First-principles data

formula & space group & case & theory & result \\
\hline
monoclinic Cd$_{2}$BaLi$_{2}$SiGe & C2/m, no. 12 & - & PET-OMat-S (machine-learned potential) & heat of formation -0.35 eV/atom \\
Hf3RhCu2 & - & (110) film, about 9 Å thick ({110} on the underlying cubic axes), with Ni for the outermost Cu & vdW-DF3-opt1 & electronic DOS in a window of about ±0.2 eV centered on the Fermi energy 0.878 states/eV per atom \\